## CaAg2Cu9 (C2/m), neutral Cu vacancy (site 2 of 3), 36-atom cell
HSE06 results
density of states within about 0.4 eV of the Fermi level: 0.256 states/eV per atom

## La2Pd2Pb (P4/mbm), Al_Pb defect, on 1 of 6 sublattice sites
rev-vdW-DF2 results
density of states within about 0.4 eV of the Fermi level: 0.610 states/eV per atom

## Cu2Sn (P4/nmm), Ge_Sn defect, on 1 of 8 sublattice sites
HSE06 results
density of states within about 0.4 eV of the Fermi level: 0.260 states/eV per atom

## AgInGa2 (P4/mmm), Li_Ag defect, on 1 of 8 sublattice sites
GGA-PBEsol results
density of states within about 0.4 eV of the Fermi level: 0.364 states/eV per atom

## Pt2Al3 (P-3m1), In_Pt defect, doped with 8.33% indium
vdW-DF2 results
density of states within about 0.4 eV of the Fermi level: 0.187 states/eV per atom

## MoSi2-type Ti2Pd (I4/mmm), Sb substituting for Pd, 1 in 9
OFR2 results
density of states within about 0.4 eV of the Fermi level: 0.834 states/eV per atom

## CaSc2In9 (P4/mmm), neutral v_In defect (site 2 of 4), 24 atoms per supercell
r²SCAN results
remark: doubtful
density of states within about 0.4 eV of the Fermi level: 0.470 states/eV per atom

## TaW2Mo2Si10 (I4/mmm), Sb_Si defect (next to 1 Mo, 5 Si and 4 W), doped with 5% antimony
HSE06 results
density of states within about 0.4 eV of the Fermi level: 0.116 states/eV per atom